Crystal	Symmetry	Functional	Energy of formation [eV/atom]
triclinic In3Ga3N2P2As2	P1, triclinic	PET-MAD-S 1.6 (machine-learned potential)	-0.22